Calculated properties

| formula | symmetry | case | functional | remark | result |
|---|---|---|---|---|---|
| wurtzite ZnO | P63mc | P on O's site, net spin 0 μB at charge +1 and 1 μB at charge 0 | HISS | one charge is never the lowest (negative U); a lower electronic state was found; one vibration describes it poorly; such values missed their lab check | Huang Rhys factor (charge +1, from the geometry of charge 0) 29; effective phonon energy (charge +1, along the +1/0 configuration coordinate) 45 meV; effective phonon energy (charge 0, along the +1/0 configuration coordinate) 33 meV |
| Si2Cl6/β-Si3N4(0001) (clean surface) | - | coverage 0.67 per nm², intact | r2SCAN+rVV10 | not checked against measurements; partly dissociated, with a bond stretched by over 18%; the surface is metastable, as it has a lower form; at best metastable, as a reacted form is lower in r2SCAN+rVV10 | adsorption energy (negative if bound) -3.81 eV |
| hexacoordinate site on the (100) face of ScF3 | - | ligand transfer F* + HCl → Cl* + HF, which hands Cl to a top Sc atom (originally bonded to 6 F), 1.62 nm² cell | HSE06-D3(BJ)//r2SCAN+rVV10 | not checked against measurements | energy of the most strongly bound state found (relative to the separated reactants) -1.17 eV; reaction energy (from the most strongly bound state found to the separated products) 1.25 eV |
| ZrSiO4 | I41/amd | Y on Zr's site next to Y on Zr's site, charge -1, spin 1/2, about Cs symmetry, nucleus: O with 1 Si at 1.61 Å, 1 Y at 2.23 Å and 1 Zr at 2.23 Å, 2.97 Å from the atom with the most spin, mean of 2 alike | r2SCAN on HSE06 geometries | the sign means little, as η is near 1 | quadrupole coupling eQVzz/h of ¹⁷O -2.26 MHz |
| rutile SnO2 | P4_2/mnm | point defect C_{O}, net spin 0 μB at charge +6 and 1 μB at charge +5 | DD-r2SCAN | it has rearranged away from the named sites; the same atoms are lower as another defect; one charge is never the lowest (negative U); an unsure charge correction; such values missed their lab check | relaxation energy (charge +6, from the geometry of charge +5) 1.02 eV; Huang Rhys factor (charge +6, from the geometry of charge +5) 36; effective phonon energy (charge +6, along the +6/+5 configuration coordinate) 23 meV; effective phonon energy (charge +5, along the +6/+5 configuration coordinate) 21 meV; emission width at 0 K (hole capture at charge +5) 0.48 eV |
| initially bare Ru(10-10), after adsorbing 2.2 N per nm² | - | 0.92 nm² cell | r2SCAN+rVV10 | r2SCAN+rVV10's magnetism here may be an artefact | mean Bader charge (added N bonded to 3 Ru) -0.89 e; mean N-Ru bond length (added N bonded to 3 Ru) 1.927 Å |
| CH3CH(CH3)OH* → CH3CH(CH3)O* + H* on EtCp-precovered Mo(110) (2.3 EtCp/nm²) | - | 1.75 nm² cell | harmonic transition-state theory on RPBE//rev-vdW-DF2 | may be too fast, as any rise to the separated fragments isn't counted; the reactant is unbound in this method, so this means little | log10 of the forward rate constant in s⁻¹ (200 °C) 8.5; log10 of the forward rate constant in s⁻¹ (300 °C) 9.3; log10 of the forward rate constant in s⁻¹ (400 °C) 9.8 |
| reactant complex (RC) for IrCl3 + (CH3)3CNH2 → Ir((CH3)3CNH)Cl2 + HCl (protolysis, gas phase) | - | triplet | PBE0-D3(BJ)//ωB97X-D3(BJ) | not checked against measurements; strong spin-orbit coupling is left out | enthalpy at 298 K relative to the separated reactants -190.9 kJ/mol |
| near-interface carbon interstitial in SiO2/4H-SiC(1-100) | - | 0.9 Å into the 4H-SiC from interface 1, bonded to 3 C at charge +2, bonded to 3 C + 1 Si at charge -2 | HSE06 hybrid DFT | one site in one model; includes a wider rearrangement of the stack; the defect moves or rebonds away from this site; this method missed its lab check | vertical level above valence band of 4H-SiC (charge +1 to 0) 2.07 eV; relaxation energy after the vertical transition (charge +1 to 0) 0.49 eV; vertical level above valence band of 4H-SiC (charge 0 to +1) 0.64 eV; relaxation energy after the vertical transition (charge 0 to +1) 0.95 eV; mass-weighted displacement ΔQ between the charge states (+1/0) 2.2 amu^½ Å |
| isolated Hf adatom at a close-packed step edge of Rh(100) | - | - | DFT (PBEsol) | the same calculation in r2SCAN+rVV10 missed its lab check on barriers | hopping barrier on the upper terrace 1.017 eV; hopping barrier along the step's foot 0.636 eV; barrier for descending the step by a hop, from its upper edge 1.746 eV; Ehrlich-Schwoebel barrier by a hop (descent saddle less terrace saddle) 0.947 eV; barrier for descending the step by exchange, from its upper edge 1.038 eV; Ehrlich-Schwoebel barrier by exchange (descent saddle less terrace saddle) 0.239 eV |
| bulk MgO | Fm-3m | etch reaction MgO(s) + 2 HCl(g) + en(g) → MgCl2(en)(g) + H2O(g) (en = ethylenediamine) | rev-vdW-DF2//r2SCAN+rVV10 | only r2SCAN+rVV10 has a lab check's verdict | overall reaction energy per atom removed -0.81 eV |
| individual V atom on a free-standing 1H-MoTe2 monolayer in which O occupies one Te site of the upper Te plane | - | at its deepest site | r2SCAN+rVV10 | - | height above the sheet's mid-plane 0.00 Å; Bader charge of V 1.08 e; Hirshfeld moment of V 0.75 μB; net spin moment 1 μB; shortest V-O distance 2.10 Å; shortest V-Mo distance 2.47 Å |
| Al8SbAs7 | F-43m | W on Al's site, an ordered alloy, on the 16e site with 3 As + 1 Sb neighbours at a mean 2.49 Å | DD-RSH-CAM | - | highest stable charge 1 e |
| solid Ta(C5H15N2Si)2Cl3 (C5H15N2Si has SMILES CN(C)[N-][Si](C)(C)C) | - | molecular crystal, space group P21/c, 8 formula units per primitive cell | rev-vdW-DF2 | this method missed its lab check on differences between like compounds; this functional's sublimation energies depend on the pseudopotentials | static sublimation energy (no vibrations) 139.5 kJ/mol; sublimation enthalpy at 298 K (estimated as the static energy minus 2RT) 134.6 kJ/mol; energy to separate the crystal into unrelaxed molecules 151.9 kJ/mol; energy change of a free molecule on relaxing from its shape in the crystal -12.4 kJ/mol |
| RuAl(110) with 1.0 F per nm² on its terrace | - | etch step *Ru + *F → RuF(g) (the Ru is an adatom, and takes F from the terrace), 1.00 nm² cell | RPBE//r2SCAN+rVV10 | not checked against measurements; its electronic state is in doubt; r2SCAN+rVV10's magnetism here may be an artefact; the open-shell product is less sure | overall barrier (largest rise from any state to a later one, desorption included) 4.87 eV |
| Al(CH3)3I adsorbed on θ-CuAl2(101) (Al/Cu-terminated) | - | - | optB88-vdW//rev-vdW-DF2 | the same calculation in rev-vdW-DF2 missed its lab check | formation energy (against Al(s), CH4(g), HI(g) and H2(g)) -0.53 eV |
| N-on-O substitutional defect near the amorphous Al2O3/amorphous InGaZn4O7 heterointerface | - | 2.2 Å into the amorphous InGaZn4O7 from interface 1, at a site bonded to 4 Zn, Fermi level at the VBM of amorphous InGaZn4O7, against N2 molecules and O2 molecules | HSE06 hybrid DFT | one site in one model; includes a wider rearrangement of the stack; not checked against measurements | formation energy (charge +5) -2.19 eV; formation energy (charge +4) -1.03 eV |
| diamond-cubic Ge | Fd-3m | Bi_{Ge}–S_{Ge} pair, at the measured lattice, charge 0, spin 1/2, about Cs symmetry, nucleus: Ge with 3 Ge at 2.44 to 2.47 Å and 1 S at 2.67 Å, with the most spin | PBEsol on HSE06 geometries | this charge is never the stable one; sensitive to the k-mesh; the isotropic part lacks core polarization | isotropic ⁷³Ge hyperfine coupling a -172 MHz; axial ⁷³Ge hyperfine coupling b (A∥ = a + 2b) -11.1 MHz |
| the reaction Rh(CH2CHCH2)(CO)* → Rh(CH2CHCH2)* + CO* on Si-terminated MnP-type RhSi(011) (axes b < a < c) precovered with 6.3 Cl per nm² | - | 1.58 nm² cell | rev-vdW-DF2 | the barrier may be far too high, as the path may not begin at the reactant's lowest pose | Rh-C distance in the transition state (breaking bond) 3.91 Å; magnitude of the transition state's imaginary frequency (rigid slab) 128 cm-1; net Bader charge on the adsorbate in the transition state -0.47 e; zero-point correction to the forward barrier -0.04 eV |
| α-cristobalite SiO2(101) with 4.9 single silanols per nm² | - | reaction O-Zr(NEtMe)3* + H2O + H2O → O-Zr(NEtMe)2(OH)* + HNEtMe + H2O (co-reactant's ligand exchange; following O-H* + Zr(NEtMe)4 → O-Zr(NEtMe)3* + HNEtMe; the grafted Zr is bonded to one O and one OH of the surface), 1.63 nm² cell | HSE06-D3(BJ)//r2SCAN+rVV10 with a ωB97M-V cluster correction | r2SCAN+rVV10 missed its lab check on barriers; a barrierless path may exist; other bonds change too | activation barrier (from the adsorbed state) 0.45 eV; transition-state energy (relative to the separated reactants) -0.78 eV; reverse barrier (from the adsorbed products) 1.31 eV; overall barrier (largest rise from any state to a later one, desorption included) 0.45 eV |
| InP (F-43m) with Sc on 6.25% of the In sites (1.2×10²¹ cm⁻³) | - | periodic array of neutral dopants, at the undoped r2SCAN+rVV10 lattice, no spin-orbit coupling | r2SCAN meta-GGA | not checked against measurements | mean energy of the second-lowest Sc d level in the conduction band (above the valence band edge) 3.90 eV; bottom of the second-lowest Sc d level in the conduction band (above the valence band edge) 3.68 eV; top of the second-lowest Sc d level in the conduction band (above the valence band edge) 4.07 eV; filling of the second-lowest Sc d level in the conduction band 0.0 %; share on Sc of the second-lowest Sc d level in the conduction band 31 % |
| Si | P6_3/mmc | O-on-Si substitutional defect at the (0001)-plane I3 (T2) SF, charge 0 | r2SCAN (VASP) | not checked against measurements | segregation energy (on the site nearest the fault plane, negative if bound) 0.044 eV; segregation energy (on the lowest site near the fault, negative if bound) 0.009 eV; change in the fault energy per 1% of sites (estimated for a dilute random solution) 5.1 mJ/m² |
| 4H-SiC | P63mc | P on Si's site next to Ti on Si's site, 4H polytype, charge +1, on the Si site with 4 C at 1.88 to 1.89 Å, atom: C with 1 P at 1.78 Å, 2 Si at 1.90 Å and 1 Ti at 2.05 Å, 1.8 Å from the defect | PBEsol ΔSCF on r2SCAN geometries | such values missed their lab check | core-level C 1s binding-energy shift (relative to the same site in the perfect crystal) 0.56 eV; core-level C 1s binding-energy shift (relative to the mean over C's sites in the perfect crystal) 0.53 eV |
| anatase TiO2 | I41/amd | Cr on Ti's site, net spin 2 μB at charge +2 and 1 μB at charge +1 | DD-r2SCAN | the same atoms are lower as another defect; the spin is unsure; such values missed their lab check | effective phonon energy (charge +2, along the +2/+1 configuration coordinate) 39 meV; relaxation energy (charge +1, from the geometry of charge +2) 1.36 eV; Huang Rhys factor (charge +1, from the geometry of charge +2) 27; effective phonon energy (charge +1, along the +2/+1 configuration coordinate) 46 meV; emission width at 0 K (electron capture at charge +2) 0.61 eV |